The (110) surface of Nb3Mo4 (C2/m) (9.2 Å film) was studied in DFT (PBEsol), where its mean density of states in a window of roughly ±0.2 eV centred on EF equals 1.030 states/eV per atom. ZrMoN₂ (P6̄m2) was studied in DFT (PBE), where its mean density of states in a window of roughly ±0.2 eV centred on EF equals 0.526 states/eV per atom, its Hill shear modulus equals 125.6 GPa, its Young's modulus (Voigt–Reuss–Hill average) equals 327.7 GPa, its elastic constant C11 equals 455.0 GPa, its elastic constant C12 equals 180.4 GPa and its elastic constant C13 equals 211.0 GPa. The (001) face of gold (Au) (I4/mmm) (5.7 Å film) was studied in DFT (LDA) (remark: doubtful), where its mean density of states in a window of roughly ±0.2 eV centred on EF equals 0.317 states/eV per atom. Within DFT (PBE), the L21 Ni₂MgSn(110) surface (8.6 Å film) is found to have a mean density of states in a window of roughly ±0.2 eV centred on EF of 0.566 states/eV per atom. the CoNi₂(0001) surface (P3̄m1) (18.0 Å film) was studied in DFT (r2SCAN), where its mean density of states in a window of roughly ±0.2 eV centred on EF equals 0.976 states/eV per atom, its spin polarisation of the electronic states near the Fermi level equals -71.21 % and its maximum local spin moment equals 1.910 μB. The (100) surface of TaW (Cmmm) (8.0 Å film) was studied in DFT (PBE), where its mean density of states in a window of roughly ±0.2 eV centred on EF equals 1.042 states/eV per atom. the FeCoSi₄(112̄0) surface (R3̄m) (3.8 Å film) was studied in DFT (PBEsol) (remark: doubtful), where its mean density of states in a window of roughly ±0.2 eV centred on EF equals 0.782 states/eV per atom. Within PW91, ordered W₀.₅Mo₀.₅ (Cmmm) is found to have a mean density of states in a window of roughly ±0.2 eV centred on EF of 0.542 states/eV per atom and an average vF of 7.772 10⁵ m/s. The (101̄0) face of niobium gallium carbide (Nb₂GaC) (P6₃/mmc) (5.4 Å film) was studied in DFT (LDA), where its mean density of states in a window of roughly ±0.2 eV centred on EF equals 0.530 states/eV per atom. zirconium(IV) telluride (ZrTe₂) (P3̄m1) was studied in LDA (VWN), where its mean density of states in a window of roughly ±0.2 eV centred on EF equals 0.346 states/eV per atom and its average vF equals 5.349 10⁵ m/s. the hcp lanthanum metal(0001) surface (14.9 Å film) was studied in DFT (PBEsol), where its mean density of states in a window of roughly ±0.2 eV centred on EF equals 2.443 states/eV per atom. Within DFT (r2SCAN), the (010) surface of CoNiCuAl3 (Amm2) (4.1 Å film) is found to have a mean density of states in a window of roughly ±0.2 eV centred on EF of 0.500 states/eV per atom.